Calculated properties

Calculations on LiMg6 in #148 with DFT-r2SCAN yield a theoretical density of 1.65 g/cc, a signed distance to the hull of all other phases (positive above) of 17 meV per atom, a cohesive energy of 1.70 eV atom⁻¹ and an electronic DOS g(EF) of 0.36 per eV per atom.
Calculations on BiScO4 in #13 with r2SCAN+rVV10 yield a theoretical density of 7.04 g/cc, a signed distance to the hull of all other phases (positive above) of 18 meV per atom and a cohesive energy of 5.23 eV atom⁻¹.